According to r²SCAN+rVV10, Y₂Te₃ (yttrium sesquitelluride) in Fddd has a formation energy of -1.69 eV per atom. According to r²SCAN+U, forsterite (Mg2SiO4) in Pnma has a formation energy of -3.16 eV per atom. In experiments on Mg2SiO4 (Pnma), the formation enthalpy is -2178.5 kJ/mol (forsterite, 298 K). At the DFT (r2SCAN) level, niobium aluminum carbide (Nb₄AlC₂) in P6₃/mmc shows a formation energy of -0.54 eV per atom. At the r²SCAN+rVV10 level, Ag2InAlSe4 in I-4 shows a formation energy of -0.60 eV per atom. According to revTPSS, CuCo5S8 in F-43m has a formation energy of -0.39 eV per atom. At the r²SCAN+rVV10 level, Be₂Ge₂Sb₃P in C2 shows a formation energy of -0.04 eV per atom. According to r²SCAN+rVV10, barium tin phosphide (BaSn₂P₂) in R3̄m has a formation energy of -0.61 eV per atom. According to DFT (r2SCAN), the La-Pd compound La₃Pd₅ in Cmcm has a formation energy of -0.84 eV per atom. According to DFT (r2SCAN), the Rh-Fe-Al compound Rh₂FeAl in Fm3̄m has a formation energy of -0.72 eV per atom. At the HSE06+D3 level, Na2PtS2 in Cmc21 shows a formation energy of -1.04 eV per atom. At the DFT (r2SCAN) level, Na₂Mg₂S₃O₁₂ in C2/c shows a formation energy of -2.07 eV per atom. According to hybrid DFT (HSE06), Sr7W4O19 in C2/m has a formation energy of -2.73 eV per atom.